Crystal	Case	Method	Remark	Gibbs energy of the eighth intermediate relative to the separated reactants (adduct, 25 °C) [kJ/mol]	ΔG of the product complex vs. separated reactants (25 °C) [kJ mol⁻¹]
the aqueous cleavage of the Si-N bond of Si(NH2)3-N(CH3)SiH3 (a cluster model of SiCN) by water (helped by H3PO4)	3 further explicit waters, etchant at 1 mol/L, associative path	r²SCAN-D4/SMD//B3LYP-D4	this method missed its lab check	-52.3	-108.0